Calculated properties

Task: estimate the r2SCAN+SOC result for the (11-20) face of La2AgIn3 (P3m1) (4.9 Å film) (remark: doubtful: it includes the strain energy of another functional's geometry).
Answer: E_surf 1.02 J/m^2

Q: What does MACE-MPA-0 (machine-learned potential) give for BaSrMgPd (R3m)?
A: The atomic volume is 38.4 A^3/atom.

Task: estimate the HSE06 result for Sr2GaSbP (P21/m).
Answer: electronic density of states near the Fermi level (within about 0.2 eV) 0.328 states/eV per atom

Q: What does HSE06+D3(BJ) give for a neutral N vacancy in VNCl4 (P-1) (36-atom cell)?
A: The computed largest energy gap near the Fermi level is 2.183 eV, the computed HOMO-LUMO gap is 2.183 eV, the net spin magnetic moment per cell is 1 μB and the largest atomic spin magnetic moment is 1.047 μB.

Task: estimate the WC+SOC result for Ba2IrO4 (I4/mmm).
Answer: electronic density of states near the Fermi level (within about 0.4 eV) 0.403 states/eV per atom

Q: What does GW (G₀W₀@PBEsol) give for the (0001) face of hexagonal LaH3O3 (P63/m) (7.6 Å film) (remark: doubtful)?
A: The computed bandgap is 6.58 eV.

Q: What does HSE06 give for bismuth incorporated on the silver sublattice (Bi(Ag)) (site 2 of 2) in Ag3PSe4 (Pmn21) (1 in 12) (remark: doubtful: it includes the strain energy of another functional's geometry)?
A: The energy of substitution is 0.75 eV.

Q: What does r2SCAN+rVV10 give for Al4PAs2Sb (I-42m)?
A: The hole effective mass (harmonic mean over directions) is 0.317 m0.

Q: What does r2SCAN give for the (11-20) face of Ge3Si2C (P3m1) (7.3 Å film)?
A: The valence band maximum below the vacuum level is 4.74 eV.

Task: estimate the rev-vdW-DF2 result for Ta4AuC2As (P-6m2).
Answer: electronic density of states near the Fermi level (within about 0.4 eV) 0.369 states/eV per atom

Task: estimate the MACE-MPA-0+D3(BJ) (machine-learned potential) result for palladium incorporated on the indium sublattice (Pd(In)) in InSb (P3m1) (1 in 18).
Answer: energy of substitution 0.18 eV

Q: What does r2SCAN+D3(BJ) give for the (110) face of Rb2NaRhF6 (Fm-3m) (12.0 Å film)?
A: The computed minimum direct band gap is 2.012 eV.

Q: What does vdW-DF2 give for tantalum incorporated on the tungsten sublattice (Ta(W)) in WIr3 (Pm-3m) (1 in 8)?
A: The electronic density of states near the Fermi level (within about 0.4 eV) is 0.741 states/eV per atom.

Task: estimate the PBEsol result for neutral arsenic on the sulfur site (As(S)) (next to 1 S) in a sheet of AsS2 (30-atom cell, S-rich).
Answer: formation enthalpy 1.21 eV

Q: What does optB86b-vdW give for the (101) face of LaCo2As2 (I4/mmm) (3.7 Å film) (remark: doubtful: it includes the strain energy of another functional's geometry)?
A: The E_surf is 1.29 J/m^2.

Task: estimate the EAM (force field) result for the (110) surface of CoFe (Pm-3m) (5.9 Å film).
Answer: E_surf 1.76 J/m^2